Computed values

We ran r2SCAN+rVV10 on the 2D heterostructure tin diselenide/platinum disulfide and found that its interfacial binding energy (Eb) is 13.6 meV Å⁻², its interlayer spacing is 3.35 Å and its interface dipole barrier is -0.0739 eV.